Calculated properties

CdPb3Se4 in Pm-3m / HSE (remark: doubtful: the cell and its end members may not have kept one structure) / energy of mixing ΔE<sub>mix</sub> (reference states: PbSe and CdSe, both in space group Fm-3m) 44.44 meV per atom